Simulation summary

[r²SCAN] Cs2HgI4 (space group P2_1/m, no. 11): theoretical density = 4.58 g/cm^3, energy above the lowest-energy combination of other phases = -7 meV atom⁻¹, E_coh = 2.19 eV atom⁻¹
[PBE] FeTiS2 (space group P2_1/m, no. 11): theoretical density = 4.81 g/cm^3, energy above the lowest-energy combination of other phases = 138 meV atom⁻¹, E_coh = 4.99 eV atom⁻¹, N(EF) = 0.70 per eV per atom
[PBE] Mn2RhPt2 (space group I4mm, no. 107): formation enthalpy = -0.3 eV atom⁻¹
[r²SCAN+U] CsK2Fe3F12 (space group Pmma, no. 51): mean atomic volume = 16 Å³ per atom